With DFT (r2SCAN), we obtain for tetragonal NbSiAs in P4/nmm an energy of the highest-frequency phonon mode of 57 meV. With DFT (r2SCAN), we obtain for cubic Zn8TeSe7 in F-43m a maximum thickness-shear-mode (TSM) coupling coefficient k² of 0.0 %, a thin-film piezo coefficient e31f (max.) of 0.02 C/m² and a highest piezoelectric harvester figure of merit of 0 GPa. With PBEsol+U, we obtain for orthorhombic CaV2O5 in Pmmn an electronic contribution to the dielectric constant of 4.51, a lattice contribution to the permittivity ε_latt of 5.42, an index of refraction (n) of 2.12, a birefringence of 0.167, a normal-incidence reflectance below the band gap of 0.130 and an electronic polarizability αe of 12.8 Å³ per formula unit. Calculations on trigonal Cs2CeCl6 (cesium hexachlorocerate(IV)) in P-3m1 with r2SCAN+rVV10 yield a u_rms of Cs along c at 298 K of 0.163 Å, a root-mean-square displacement of cesium perpendicular to the c axis at 298 K of 0.164 Å, a u_rms of Ce along c at 298 K of 0.137 Å, a root-mean-square displacement of cerium perpendicular to the c axis at 298 K of 0.120 Å, a u_rms of Cl along c at 298 K of 0.172 Å and a root-mean-square displacement of chlorine perpendicular to the c axis at 298 K of 0.173 Å. Calculations on orthorhombic Li3AlF6 (lithium hexafluoroaluminate) in Pna2_1 with DFT (r2SCAN) yield a na of 1.385, a refractive index for light polarized along the b axis of 1.391 and an index of refraction for c-polarized light of 1.394. Experimentally, it has a refractive index of 1.3714. With r2SCAN and r2SCAN+rVV10, we obtain for orthorhombic K2AgAs in Cmcm an electronic contribution to the dielectric constant of 6.26, a lattice contribution to the permittivity ε_latt of 4.00, an index of refraction (n) of 2.50, a birefringence of 0.571, a normal-incidence reflectance below the band gap of 0.184 and an electronic polarizability αe of 17.6 Å³ per formula unit. Calculations on orthorhombic ZnFeF5·2H2O in Imma with r2SCAN+U yield a constant-volume specific heat (Cv, 298 K) of 0.878 J g⁻¹ K⁻¹. Calculations on tetragonal PtCrSbO6 in P4_2nm (at 300 K) with r2SCAN+U yield a κL,a of 31 W m⁻¹ K⁻¹, a κL along b of 31 W m⁻¹ K⁻¹ and a phonon thermal conductivity parallel to c of 43 W m⁻¹ K⁻¹. With r2SCAN+rVV10, we obtain for rhombohedral TlBa3US6 in R-3c (at 600 K) a median mean free path of heat carriers of 9.4 nm, a median group speed of heat-conducting phonon modes of 1.7 km/s and a median phonon lifetime (heat-carrying modes) of 5.8 ps. Calculations on orthorhombic SrGa2Se4 (strontium selenogallate) in Cccm with r2SCAN+rVV10 yield an αV/3 at 300 K of 13.6 ×10⁻⁶ K⁻¹, an average linear thermal expansion coefficient between 300 and 1000 K of 14.0 ×10⁻⁶ K⁻¹, a coefficient of thermal expansion at 300 K in the full quasiharmonic approximation of 14.6 ×10⁻⁶ K⁻¹, a Gruneisen constant at 300 K of 0.95, a thermal pressure slope αV·KT at 300 K of 1.4 MPa/K and a relative volume increase due to zero-point motion of 0.38 % of volume. Calculations on electrons in β-GeS2 in P21/c with r2SCAN + SOC yield a thermopower at 300 K for a doping level of 1e+18 cm⁻³ of -551 μV/K, a thermopower at 300 K for a doping level of 1e+19 cm⁻³ of -354 μV/K, a thermopower at 300 K for a doping level of 1e+20 cm⁻³ of -163 μV/K and a thermopower at 300 K for a doping level of 1e+21 cm⁻³ of -9 μV/K. With r2SCAN + SOC, we obtain for valence-band holes in trigonal CsSb(PO4)2 in P-3 a thermopower at 300 K for a doping level of 1e+18 cm⁻³ of 734 μV/K, a thermopower at 300 K for a doping level of 1e+19 cm⁻³ of 536 μV/K, a thermopower at 300 K for a doping level of 1e+20 cm⁻³ of 341 μV/K and a thermopower at 300 K for a doping level of 1e+21 cm⁻³ of 162 μV/K. With r2SCAN + SOC, we obtain for electrons in InOF in Fddd a thermopower at 300 K for a doping level of 1e+18 cm⁻³ of -323 μV/K, a thermopower at 300 K for a doping level of 1e+19 cm⁻³ of -144 μV/K and a thermopower at 300 K for a doping level of 1e+20 cm⁻³ of -39 μV/K. Calculations on HfNi4As2 in P42/mnm with DFT (r2SCAN) yield a Fermi-level density of states g(EF) in the presence of SOC of 0.84 per eV per atom. With r2SCAN+rVV10, we obtain for monoclinic CaCuMnTe3 in P2_1/m a 1D u_rms(Ca) at 298 K of 0.137 Å, a 1D u_rms(Cu) at 298 K of 0.132 Å, a 1D u_rms(Mn) at 298 K of 0.128 Å and a 1D u_rms(Te) at 298 K of 0.118 Å. Calculations on rhombohedral BaRh(BO3)2 in R-3 with DFT (r2SCAN) yield a vibrational Helmholtz free energy at 50 K of 92 meV atom⁻¹, a vibrational Helmholtz free energy at 100 K of 91 meV atom⁻¹, a vibrational Helmholtz free energy at 200 K of 82 meV atom⁻¹, a vibrational Helmholtz free energy at 298 K of 67 meV atom⁻¹, a vibrational Helmholtz free energy at 600 K of -10 meV atom⁻¹ and a vibrational Helmholtz free energy at 1000 K of -163 meV atom⁻¹.